Calculated properties

* W2BaO6 in C2/m: HSE06 ΔHf -2.37 eV atom⁻¹